DFT results

hydrogen-occupied oxygen vacancy (one H) in amorphous InGaZnO4 was studied in r²SCAN (remark: a learned potential made the glass; not checked against measurements; in r2SCAN it would probably ionise first at some sites), where its site-to-site standard deviation of the minimum single-hop barrier from metal-bound H to a hydroxyl, q = +1 equals 0.25 eV and its σ of the lowest single-hop E_m over sites (H transfer from metal to metal, charge +1) equals 0.64 eV. a doubly H-occupied O vacancy in amorphous indium gallium zinc oxide (In:Ga:Zn = 5:1:6) was studied in HISS (remark: a learned potential made the glass; not checked against measurements; a larger cell would probably lower r2SCAN's barrier at some sites), where its standard deviation σ among sites of the smallest one-hop energy barrier for converting two metal-bonded hydrogen atoms into one metal-bonded hydrogen atom and a hydroxyl at charge 0 equals 0.24 eV and its site-to-site spread (1σ) in the lowest elementary-step reaction barrier from two metal-coordinated H to H2 at charge 0 equals 0.26 eV. an O vacancy in amorphous In-Ga oxide (In:Ga = 1:2) was studied in DD-PBE0 (remark: a learned potential made the glass; not checked against measurements; only 15 of 32 sites gave a value; in r2SCAN it would probably ionise first at most sites; a larger cell would probably lower r2SCAN's barrier at most sites), where its σ of the lowest one-hop vacancy barrier over sites, charge 0 equals 0.66 eV.